With PBEsol on HSE06 geometries, we obtain for a complex of beryllium replacing aluminum and a missing nitrogen atom in AlN (charge -1, spin 1/2, about Cs symmetry, nucleus: Al with 3 N at 1.92 to 1.96 Å, 2.98 Å from the atom with the most spin, mean of 2 alike) (remark: the isotropic part lacks core polarization) a ²⁷Al isotropic hyperfine coupling constant of 89.9 MHz and a b(²⁷Al) = (A_∥ − A_iso)/2 of 12.3 MHz.

Calculations on Ca on Al's site next to Ca on Al's site in alpha-Al2O3 in R-3c (charge -1, spin 1/2, about C1 symmetry, nucleus: Al with 6 O at 1.82 to 1.97 Å, 1.92 Å from the atom with the most spin) with HSE06 hybrid DFT (remark: the isotropic part lacks core polarization) yield a ²⁷Al isotropic hyperfine coupling constant of -18.2 MHz and a b(²⁷Al) = (A_∥ − A_iso)/2 of 0.57 MHz.